formula; case; functional; remark; mean abs(C_Q) of In-115 over all sites [MHz]; magnitude of the ¹¹⁵In quadrupole coupling constant C_Q averaged over the 3 atoms with 4 O nearest neighbors [MHz]; magnitude of the ¹¹⁵In quadrupole coupling constant C_Q averaged over the 11 atoms with 5 O nearest neighbors [MHz]; magnitude of the ¹¹⁵In quadrupole coupling constant C_Q averaged over the 10 atoms with 6 O nearest neighbors [MHz]
low-density amorphous structure of InGaZnO₄ at 5.53 grams per cubic centimetre; 24 In atoms, non-defective cell, melt-quench realization 6; LAK on r2SCAN geometries; "such values missed their lab check, which had only other elements; a learned potential made the glass"; 195; 165; 206; 191